## CsWO$_{3}$(OH) (space group P2$_{1}$, #4)
DFT-r2SCAN results
density: 4.98 g/cm³
cohesive energy: 5.22 eV/atom

## ZnO doped to 10^18 cm⁻³ with lithium, grown at 1050 °C in 10^0 bar of hydrogen with the anion chemical potential a fraction 0.97 of the way from the anion-poor to the anion-rich limit, and subsequently annealed at 1000 °C
VASP (PBEsol with hybrid band edges) results
remark: hydrogen from H2 or its compound with the anion, whichever gives it the lower chemical potential
acceptor level: 0.400 eV

## Y$_{2}$ScO$_{3}$Br$_{3}$ (space group C2/m, #12)
r2SCAN+rVV10 results
hole self-trapping energy: 0.47 eV
depth of the self-trapped hole's level: 1.68 eV

## alpha-Sn, (100) slab
DFT-PBE results
work function: 4.23 eV
experimental value: Sn (I41/amd): work function 4.4 eV ((100) face)

## CaIn$_{2}$Se$_{4}$ (space group I$\bar{4}$, #82)
HSE06+D3 results
formation energy: -1.03 eV/atom

## PrRh3Ge7 (space group P4bm)
DFT-r2SCAN results
volume: 17.7 Å³/atom

## AcCuSe$_{2}$ (space group Pnma, #62)
DFT-r2SCAN results
density: 7.31 g/cm³
energy above competing phases: 4 meV/atom
cohesive energy: 4.68 eV/atom

## GaInSb$_{2}$ (strain: +1.5%)
DFT-PBEsol results
energy above the binaries: 15.6 meV per atom